C8H2O4Br4 [C2/m] by r2SCAN+rVV10 → theoretical band gap 3.64 eV